tetradymite-type Sb2SeTe2 (R-3m), +1.6% biaxial strain in the (0001) plane, other dimensions held; PBE+D3(BJ); E(ε) − E(0): 4.854 meV per atom; average in-plane normal stress (+ tensile, − compressive): 1.609 GPa
rutile GeO2 (P42/mnm), +1% biaxial strain in the (001) plane; CHGNet 0.3.0 (machine-learned potential); E(ε) − E(0): 1.745 meV per atom; average in-plane normal stress (+ tensile, − compressive): 2.500 GPa
HfZrTi2S8 (P3m1), +1.5% (0001) biaxial strain; PBE+D3(BJ); E(ε) − E(0): 3.966 meV per atom; average in-plane normal stress (+ tensile, − compressive): 2.395 GPa
ZrTiO4 (Pmn21), +3% uniaxial strain along [100], other dimensions held; rigid-ion Morse (force field); E(ε) − E(0): 13.05 meV per atom; uniaxial stress (+ tensile, − compressive): 6.836 GPa
Hf2V3N5 (R-3m), +1.6% biaxial strain in the (0001) plane, other dimensions held; PBEsol (remark: doubtful); E(ε) − E(0): 10.32 meV per atom
Ti3Rh5 (Pbam), [100], [001] shear strain component = +1.12%; MACE-MPA-0 (machine-learned potential); E(ε) − E(0): 0.509 meV per atom; shearing stress: 0.995 GPa
YRe2SiC (Cmcm), [100] axis strained by +1.5%, remaining dimensions unchanged; PET-OMat-S (machine-learned potential); E(ε) − E(0): 2.910 meV per atom; uniaxial stress (+ tensile, − compressive): 3.932 GPa
PbGeCTe, freestanding sheet, biaxial strain ε_∥ = +2%; LDA (remark: doubtful); E(ε) − E(0): 14.11 meV per atom
m-zirconium dioxide, [001] axis strained by +2%, remaining dimensions unchanged; MACE-MPA-0 (machine-learned potential); E(ε) − E(0): 4.302 meV per atom; uniaxial stress (+ tensile, − compressive): 5.557 GPa
BN (F-43m), +3% uniaxial strain along [111], other dimensions held; LDA; E(ε) − E(0): 15.52 meV per atom; uniaxial stress (+ tensile, − compressive): 27.82 GPa
NaZn2Al2 (I4/mmm), +2.4% shear strain between [001] and [110]; PET-OMAD-S (machine-learned potential); E(ε) − E(0): 0.936 meV per atom; shearing stress: 0.658 GPa
Ruddlesden-Popper strontium orthotitanate, +1.5% biaxial strain in (100), no Poisson relaxation; rigid-ion Morse (force field); E(ε) − E(0): 5.090 meV per atom; average in-plane normal stress (+ tensile, − compressive): 3.759 GPa